First-principles data

Sb2SSe2 (Cc)
functional: r²SCAN
remark: doubtful: it relaxed to a cell whose proportions differ from the given one's by over 8%
elastic Debye temperature: 119.7 K

boron trisulfide (P3121, No. 152)
functional: LDA
elastic Debye temperature: 433.8 K

bismuth orthotantalate (Cmc21, No. 36)
functional: r²SCAN
elastic Debye temperature: 304.6 K

Zr2CdAl (P4/mmm, No. 123)
functional: PBEsol
elastic Debye temperature: 315.4 K

PbGeAs2O8 (C2/m)
functional: r²SCAN
elastic Debye temperature: 400.9 K

monoclinic RbCN (Cc, No. 9), at 0.5 gigapascals
functional: PBEsol
elastic Debye temperature: 155.2 K

Au3Pd7 (C2/m, No. 12)
functional: r²SCAN
elastic Debye temperature: 228.9 K

Sr4CuAuSb2 (P4/mmm, No. 123)
functional: r²SCAN
elastic Debye temperature: 213.3 K